Computed values

N₃Ti₂Zr(10-10) surface [P-3m1], film thickness 10.7 Å
functional: PBE
mean NN distance: 2.060 Å
film thickness (nucleus to nucleus): 9.492 Å
separation of the closest pair of atoms: 1.951 Å

lithium niobite (LiNbO₂), (11-20) face, film thickness 5.7 Å
functional: r²SCAN
mean NN distance: 1.969 Å
film thickness (nucleus to nucleus): 4.263 Å
separation of the closest pair of atoms: 1.948 Å